Computed values

| Formula | Symmetry | Case | Method | Remark | Q at fixed vacancy concentration [eV] |
|---|---|---|---|---|---|
| nickel monoaluminide | Pm-3m, cubic | vacancy-mediated migration of platinum, substitutional on the Al site, paired with V_Al | RPBE on r2SCAN geometries | the same calculation in r2SCAN missed its lab check; an upper bound | 1.67 |